DFT results

Crystal	Space group	System	Theory	Remark	Result
Mo2C	P-31m, trigonal	dilute limit of Co doping	DFT (r2SCAN)	it replaces Mo; with a chemical potential of -0.02 eV for the replaced atom	E_sol relative to the pure solute element 1.09 eV
α-SnO	P4/nmm	dilute Al solute	r²SCAN+rVV10	it replaces Sn; with a chemical potential of 0.0 eV for the replaced atom	E_sol relative to the pure solute element -1.41 eV
alpha-MoSi2	-	dilute limit of Hf doping	DFT (r2SCAN)	it replaces Mo; with a chemical potential of -1.41 eV for the replaced atom	E_sol relative to the pure solute element -0.06 eV
Zr2TaRu5Si2	P4/mbm	dilute Ba solute	DFT (r2SCAN)	it replaces Zr; with a chemical potential of -1.6 eV for the replaced atom	E_sol relative to the pure solute element 2.51 eV
CrNiSi	Pnma, orthorhombic	dilute limit of Sb doping	DFT (r2SCAN)	it replaces Si; with a chemical potential of -0.9 eV for the replaced atom	E_sol relative to the pure solute element 0.69 eV
Ta5B6	Cmmm, orthorhombic	dilute limit of Bi doping	DFT (r2SCAN)	it replaces Ta; with a chemical potential of -1.31 eV for the replaced atom	E_sol relative to the pure solute element 6.92 eV
MoN	P6_3/mmc, hexagonal	dilute vanadium at the Mo position	DFT (r2SCAN)	with a chemical potential of 0.0 eV for the replaced atom	E_sol relative to the pure solute element -1.97 eV
ordered InSb0.75As0.25	P-43m, cubic	dilute limit of Al doping	r²SCAN+rVV10	it replaces In; with a chemical potential of -0.4 eV for the replaced atom	E_sol relative to the pure solute element -0.51 eV
Ti3TaN4	Pm-3m, cubic	dilute limit of Cu doping	DFT (r2SCAN)	it replaces Ta; with a chemical potential of -1.56 eV for the replaced atom	E_sol relative to the pure solute element 1.10 eV
Co2Ta9S6	P-62m, hexagonal	dilute limit of Hf doping	DFT (r2SCAN)	it replaces Ta; with a chemical potential of -0.36 eV for the replaced atom	E_sol relative to the pure solute element -1.06 eV
CaAu3Ga	Pa-3, cubic	dilute limit of Ge doping	DFT (r2SCAN)	it replaces Ga; with a chemical potential of -0.59 eV for the replaced atom	E_sol relative to the pure solute element -0.04 eV
Pt	Fm-3m	dilute Au solute	DFT (r2SCAN)	it replaces Pt	E_sol relative to the pure solute element 0.28 eV; solution energy referenced to the solute chemical potential at saturation 0.28 eV; volume change 2.0 Å³ per solute atom; strongest solute–vacancy binding energy among neighboring sites 0.00 eV
ordered W0.5Mo0.5	Fd-3m, cubic	dilute limit of Si doping	DFT (r2SCAN)	it replaces W; with a chemical potential of 0.0 eV for the replaced atom	E_sol relative to the pure solute element -0.07 eV
V2AlC MAX phase	-	dilute N at the C position (N_C)	DFT (r2SCAN)	with a chemical potential of -1.49 eV for the replaced atom	E_sol relative to the pure solute element -2.82 eV
Ru5Si3	Pbam, orthorhombic	dilute limit of Se doping	DFT (r2SCAN)	it replaces Si; with a chemical potential of -1.32 eV for the replaced atom	E_sol relative to the pure solute element 0.40 eV
HfAl4C4	P-3m1, trigonal	dilute limit of Si doping	DFT (r2SCAN)	it replaces Al; with a chemical potential of -0.39 eV for the replaced atom	E_sol relative to the pure solute element -1.34 eV
LaRu2As2	I4/mmm, tetragonal	dilute limit of Sn doping	DFT (r2SCAN)	it replaces As; with a chemical potential of -0.68 eV for the replaced atom	E_sol relative to the pure solute element 0.41 eV
VCr2C	Cmcm, orthorhombic	dilute limit of Ge doping	DFT (r2SCAN)	it replaces V; with a chemical potential of -1.2 eV for the replaced atom	E_sol relative to the pure solute element 0.94 eV
BaIr2Al9	P6/mmm, hexagonal	dilute limit of Si doping	DFT (r2SCAN)	it replaces Al; with a chemical potential of -0.39 eV for the replaced atom	E_sol relative to the pure solute element 0.18 eV
Bi3Se4	R-3m, rhombohedral	dilute limit of Al doping	r²SCAN+rVV10	it replaces Bi; with a chemical potential of 0.0 eV for the replaced atom	E_sol relative to the pure solute element -0.71 eV
LaNiBN	P4/nmm, tetragonal	dilute limit of Si doping	DFT (r2SCAN)	it replaces B; with a chemical potential of -0.64 eV for the replaced atom	E_sol relative to the pure solute element -0.75 eV
ScMn6Sn6	P6/mmm	dilute Cu solute	DFT (r2SCAN)	it replaces Mn; with a chemical potential of -0.1 eV for the replaced atom	E_sol relative to the pure solute element 0.27 eV
Co3Ru	P-6m2	dilute Mn solute	DFT (r2SCAN)	it replaces Ru; with a chemical potential of 0.0 eV for the replaced atom	E_sol relative to the pure solute element -0.31 eV
Ta2Ge	Pnma, orthorhombic	dilute limit of As doping	DFT (r2SCAN)	it replaces Ge; with a chemical potential of -0.87 eV for the replaced atom	E_sol relative to the pure solute element -0.91 eV